DFT results

According to hybrid DFT (HSE06), the (010) surface of Mg2ZrO4 (space group C2/m) (8.3 Å film) has a calculated band gap of 3.4 eV.
At the hybrid DFT (HSE06) level, monoclinic GeOs$_2$Si (space group P2$_1$, no. 4) shows a calculated band gap of 1.0 eV.
According to hybrid DFT (HSE06), orthorhombic AlGaK$_4$Li$_2$P$_4$ (space group I222, no. 23) has a calculated band gap of 2.5 eV.
At the HISS level, the (001) surface of Cu2Al (space group I41/amd) (22.2 Å film) shows a calculated band gap of 0.0 eV.
According to DFT (r2SCAN), the (11$\bar{2}$0) surface plane of hexagonal AsBiK$_6$ (space group P$\bar{6}$m2, no. 187) (film thickness 8.9 Å) (remark: doubtful: the gap is so narrow that the bands may be crossed or inverted) has a calculated band gap of 0.1 eV.
At the GW (G0W0@r²SCAN) level, the (100) surface of BaMgAsF (space group P4/nmm) (8.7 Å film) shows a calculated band gap of 2.7 eV.
According to hybrid DFT (HSE06), the (10-10) surface of Mg2LaAu4Zn (space group R-3m) (3.9 Å film) has a calculated band gap of 0.0 eV.
At the hybrid DFT (HSE06) level, NbSiSb (space group P4/nmm) shows a calculated band gap of 0.0 eV.
At the DFT-PBEsol level, the (0 1 0) surface plane of monoclinic Al$_4$As$_3$InSb$_2$ (space group Cm, no. 8) (film thickness 8.4 Å) shows a calculated band gap of 0.9 eV.
At the HISS level, monoclinic Co$_4$FePd$_4$ (space group C2/m, no. 12) shows a calculated band gap of 0.0 eV.
According to LC-ωPBE, K2Sn4Se5S3 (space group P1) has a calculated band gap of 7.0 eV.
According to v2-sregTM, the (1 1 0) surface plane of cubic Mg$_2$PdSc (space group F$\bar{4}$3m, no. 216) (film thickness 9.4 Å) has a calculated band gap of 0.0 eV.
At the M08-HX level, orthorhombic sodium thioarsenate (Na$_3$AsS$_4$) (space group Pmn2$_1$, no. 31) shows a calculated band gap of 5.5 eV.
According to HSEsol, the (100) surface of NbFeNi2 (space group I4/mmm) (3.6 Å film) has a calculated band gap of 0.0 eV.
According to HISS, the (1 1 0) surface plane of tetragonal BiTaTi$_2$ (space group P4/mmm, no. 123) (film thickness 12.3 Å) has a calculated band gap of 0.0 eV.
According to hybrid DFT (HSE06), the (010) surface of Ga2Al2AsSb3 (space group Cm) (8.5 Å film) has a calculated band gap of 1.3 eV.
According to hybrid DFT (HSE06), the (1 0 0) surface plane of orthorhombic CHf$_2$NZr$_2$ (space group Cmmm, no. 65) (film thickness 3.8 Å) has a calculated band gap of 0.0 eV.
According to hybrid DFT (HSE06), the (1 0 0) surface plane of triclinic Ni$_2$Pd$_{13}$ (space group P$\bar{1}$, no. 2) (film thickness 9.3 Å) has a calculated band gap of 0.0 eV.
According to DFT-PBEsol, the (11$\bar{2}$0) surface plane of rhombohedral BaCu$_2$Ni (space group R$\bar{3}$m, no. 166) (film thickness 4.2 Å) has a calculated band gap of 0.0 eV.
At the HSE12 level, SrBiO3 (space group R-3) shows a calculated band gap of 1.4 eV.
At the r²SCAN+D3(BJ) level, trigonal In$_2$PSb (space group P$\bar{3}$m1, no. 164) shows a calculated band gap of 0.0 eV.
At the HSE06+D3(BJ) level, an isolated sheet of rhombohedral InSe$_3$Y (space group R3m, no. 160) (3-layer slab) (remark: doubtful: the run may have ended in a false, metastable or unconverged electronic or spin state) shows a calculated band gap of 0.3 eV.
At the hybrid DFT (HSE06) level, the (100) surface of VNi3 (space group Pmmn) (8.1 Å film) shows a calculated band gap of 0.0 eV.
According to hybrid DFT (HSE06), a thin (110)-oriented layer of NbPd$_2$Pt$_4$ (~11 Å thick, indexed on the ordered crystal's axes) has a calculated band gap of 0.0 eV.
According to hybrid DFT (HSE06), the (1 1 0) surface plane of tetragonal PdTi (space group P4/mmm, no. 123) (film thickness 15.8 Å) has a calculated band gap of 0.0 eV.
According to hybrid DFT (HSE06), the (100) surface of Cd2Zn3S2Se3 (space group Imm2) (8.0 Å film) has a calculated band gap of 2.6 eV.
According to HISS+SOC, the (1 0 0) surface plane of orthorhombic CdHg$_2$SeTe$_2$ (space group Cmc2$_1$, no. 36) (film thickness 13.5 Å) has a calculated band gap of 1.4 eV.
At the r²SCAN+rVV10 level, the (0 0 1) surface plane of orthorhombic Hf$_2$MgO$_5$ (space group Cmcm, no. 63) (film thickness 15.5 Å) shows a calculated band gap of 4.2 eV.
At the hybrid DFT (HSE06) level, cubic Cu$_2$HfIn (space group Fm$\bar{3}$m, no. 225) shows a calculated band gap of 0.0 eV.
According to DFT-PBEsol, the (11$\bar{2}$0) surface plane of rhombohedral C$_4$V$_3$Zr (space group R$\bar{3}$m, no. 166) (film thickness 6.0 Å) has a calculated band gap of 0.0 eV.
According to DFT-PBEsol, orthorhombic AlGa$_2$In$_2$P$_3$S$_3$ (space group Pmm2, no. 25) has a calculated band gap of 1.2 eV.
According to hybrid DFT (HSE06), tetragonal Mg$_2$Pt$_3$Ta (space group P4/mmm, no. 123) has a calculated band gap of 0.0 eV.